First-principles data

formula & case & theory & remark & result \\
\hline
Ge(100)-(2×1):H, one H per surface dimer atom & reaction Ge-H* + SiCl4 → Ge-Cl* + SiHCl3 (ligand's swap with surface hydrogen), 1.28 nm² cell & transition-state theory on RPBE//r2SCAN+rVV10 & not checked against measurements & log10 of the rate of crossing the barrier in s⁻¹ (from the gas at 1 Torr, per free site, 100 °C) -27.9; log10 of the rate of crossing the barrier in s⁻¹ (from the gas at 1 Torr, per free site, 200 °C) -21.7; log10 of the rate of crossing the barrier in s⁻¹ (from the gas at 1 Torr, per free site, 300 °C) -17.6; log10 of the rate of crossing the barrier in s⁻¹ (from the gas at 1 Torr, per free site, 400 °C) -14.7 \\
Si0.5Ge0.5(100), with OH on each dimer's Si and H on its Ge, on alternate sides of the row & etch step (*Ge)2(*GeH)Si(OH) + HF(g) → (*Ge)2SiF(OH) + *GeH2 (HF breaking the Si-Ge dimer bond), at the Si that starts bonded to O at 1.66, Ge at 2.39, Ge at 2.39 and Ge at 2.46 Å, whose 2.46 Å bond breaks, 1.22 nm² cell & transition-state theory on HSE06-D3(BJ)//r2SCAN+rVV10 with a ωB97M-V cluster correction & r2SCAN+rVV10 missed its lab check on barriers; one random arrangement of the alloy & log10 of the rate of crossing the barrier in s⁻¹ (from the gas at 1 Torr, per free site, 25 °C) -15.7; log10 of the rate of crossing the barrier in s⁻¹ (from the gas at 1 Torr, per free site, 250 °C) -7.7; log10 of the rate of crossing the barrier in s⁻¹ (from the gas at 1 Torr, per free site, 600 °C) -3.4; log10 of the rate constant of crossing the barrier in s⁻¹ (from the adsorbed state, 25 °C) -14.5; log10 of the rate constant of crossing the barrier in s⁻¹ (from the adsorbed state, 250 °C) -2.5; log10 of the rate constant of crossing the barrier in s⁻¹ (from the adsorbed state, 600 °C) 3.9 \\
bare zinc-blende ZnS(110) & etch step CH3Cl(g) → CH3 (on 1 S) + Cl (on 1 Zn) (CH3Cl breaking its C-Cl bond), 1.22 nm² cell & transition-state theory on rev-vdW-DF2//r2SCAN+rVV10 & not checked against measurements & log10 of the rate of crossing the barrier in s⁻¹ (from the gas at 1 Torr, per free site, 25 °C) -6.6; log10 of the rate of crossing the barrier in s⁻¹ (from the gas at 1 Torr, per free site, 250 °C) -3.0; log10 of the rate of crossing the barrier in s⁻¹ (from the gas at 1 Torr, per free site, 600 °C) -0.9; log10 of the rate constant of crossing the barrier in s⁻¹ (from the adsorbed state, 25 °C) -3.7; log10 of the rate constant of crossing the barrier in s⁻¹ (from the adsorbed state, 250 °C) 3.0; log10 of the rate constant of crossing the barrier in s⁻¹ (from the adsorbed state, 600 °C) 6.6 \\
six-coordinated surface site of ScF3(100) & ligand transfer F* + SiCl4 → Cl* + SiFCl3, which hands Cl to a top Sc atom (originally bonded to 6 F), 1.62 nm² cell & transition-state theory on HSE06-D3(BJ)//r2SCAN+rVV10 & r2SCAN+rVV10 missed its lab check on barriers; this method's largest rise lies between other states & log10 of the rate of crossing the barrier in s⁻¹ (from the gas at 1 Torr, per free site, 150 °C) 3.5; log10 of the rate of crossing the barrier in s⁻¹ (from the gas at 1 Torr, per free site, 250 °C) 2.9; log10 of the rate of crossing the barrier in s⁻¹ (from the gas at 1 Torr, per free site, 350 °C) 2.5; log10 of the rate constant of crossing the barrier in s⁻¹ (from the adsorbed state, 150 °C) 7.4; log10 of the rate constant of crossing the barrier in s⁻¹ (from the adsorbed state, 250 °C) 8.2; log10 of the rate constant of crossing the barrier in s⁻¹ (from the adsorbed state, 350 °C) 8.7 \\
otherwise saturated H/Si(001)-(2×1) surface & reaction GeH3SiH3(g) → GeH2SiH3* + H* (dissociative adsorption) at the two atoms of one dimer (bare Si and bare Si), 2.36 nm² cell & transition-state theory on RPBE//r2SCAN+rVV10 & r2SCAN+rVV10 missed its lab check on barriers & log10 of the rate of crossing the barrier in s⁻¹ (from the gas at 1 Torr, per free site, 400 °C) -1.2; log10 of the rate of crossing the barrier in s⁻¹ (from the gas at 1 Torr, per free site, 600 °C) -0.6; log10 of the rate of crossing the barrier in s⁻¹ (from the gas at 1 Torr, per free site, 800 °C) -0.1; log10 of the rate of crossing the barrier in s⁻¹ (from the gas at 1 Torr, per free site, 1000 °C) 0.2 \\
4H-SiC(000-1), with one F on each top C atom & etch step F(g) → F (on its neighbour Si), with the surface's C-Si parted (the first reaction of F• near the C-Si back bond of (*Si)3CF), 0.98 nm² cell & transition-state theory on RPBE//r2SCAN+rVV10 & r2SCAN+rVV10 missed its lab check on barriers; another bond may react more easily; on the hexagonally stacked one of this polytype's two terraces; semilocal DFT tends to lower or remove radicals' barriers & log10 of the rate of crossing the barrier in s⁻¹ (from the gas at 1 Torr, per free site, 25 °C) 2.4; log10 of the rate of crossing the barrier in s⁻¹ (from the gas at 1 Torr, per free site, 250 °C) 3.2; log10 of the rate of crossing the barrier in s⁻¹ (from the gas at 1 Torr, per free site, 600 °C) 3.7; log10 of the rate constant of crossing the barrier in s⁻¹ (from the adsorbed state, 25 °C) 8.4 \\
non-crystalline InGaZnO4 with 6.9 surface OH per nm² & reaction O-Zr(C5H5)(NMe2)2* + H2O → O-Zr(C5H5)(NMe2)(OH)* + HNMe2 (co-reactant's ligand exchange; following O-H* + ZrCp(NMe2)3 → O-Zr(C5H5)(NMe2)2* + HNMe2; the grafted Zr is bonded to two O of the surface), 1.16 nm² cell & transition-state theory on rev-vdW-DF2//r2SCAN+rVV10 & r2SCAN+rVV10 missed its lab check on barriers; a higher saddle may lie on the way; a lower path may exist; one patch of a glass that a learned potential made; the products lie above the transition state; the saddle may be that of another motion & log10 of the rate of crossing the barrier in s⁻¹ (from the gas at 1 Torr, per free site, 100 °C) 3.5; log10 of the rate of crossing the barrier in s⁻¹ (from the gas at 1 Torr, per free site, 200 °C) 3.3; log10 of the rate of crossing the barrier in s⁻¹ (from the gas at 1 Torr, per free site, 300 °C) 3.2; log10 of the rate of crossing the barrier in s⁻¹ (from the gas at 1 Torr, per free site, 400 °C) 3.1; log10 of the rate constant of crossing the barrier in s⁻¹ (from the adsorbed state, 100 °C) 3.6; log10 of the rate constant of crossing the barrier in s⁻¹ (from the adsorbed state, 200 °C) 5.7 \\
α-cristobalite SiO2(101) slab with 4.9 single Si–OH groups per square nanometer of surface & reaction O-As(NMe2)2* + H2O → O-As(NMe2)(OH)* + HNMe2 (co-reactant's ligand exchange; following O-H* + As(NMe2)3 → O-As(NMe2)2* + HNMe2; the grafted As is bonded to one O of the surface), 1.63 nm² cell & transition-state theory on rev-vdW-DF2//r2SCAN+rVV10 & r2SCAN+rVV10 missed its lab check on barriers & log10 of the rate of crossing the barrier in s⁻¹ (from the gas at 1 Torr, per free site, 100 °C) -2.2; log10 of the rate of crossing the barrier in s⁻¹ (from the gas at 1 Torr, per free site, 200 °C) -1.3; log10 of the rate of crossing the barrier in s⁻¹ (from the gas at 1 Torr, per free site, 300 °C) -0.7; log10 of the rate of crossing the barrier in s⁻¹ (from the gas at 1 Torr, per free site, 400 °C) -0.3; log10 of the rate constant of crossing the barrier in s⁻¹ (from the adsorbed state, 100 °C) -0.7; log10 of the rate constant of crossing the barrier in s⁻¹ (from the adsorbed state, 200 °C) 2.1 \\